With HSE06@PBE, we obtain for GaInY<sub>2</sub>S<sub>6</sub> (space group P-6m2) (at 16 GPa) a theoretical band gap of 1.69 eV.

With DFT-LDA, we obtain for ZrO<sub>2</sub> (space group P4<sub>2</sub>/nmc) (at 6 GPa) a theoretical band gap of 3.94 eV. Experimentally, ZrO2 (tetragonal, P42/nmc) at ambient pressure has a band gap of 5.8 eV.

Calculations on HfWTa<sub>3</sub>C<sub>5</sub> (space group Imm2) with GGA-PBEsol yield a theoretical band gap of 0.00 eV.

With TPSS, we obtain for TaSi3C2Ge2 (space group Cmm2) (at 5 GPa) a theoretical band gap of 0.00 eV.

Calculations on MnK<sub>6</sub>Se<sub>4</sub> (space group P6<sub>3</sub>mc) (spins ferromagnetic) with r2SCAN0 yield a theoretical band gap of 3.32 eV.

Calculations on AlPbSiH (space group P3m1) with rVV10 yield a theoretical band gap of 0.00 eV.

With PBE0@PBE, we obtain for BeZn3Te4 (space group Cm) (+3% uniaxial strain along [001], other dimensions held) a theoretical band gap of 2.91 eV.

With PBE0@PBE, we obtain for GeSi<sub>11</sub> (space group Cm) a theoretical band gap of 1.74 eV.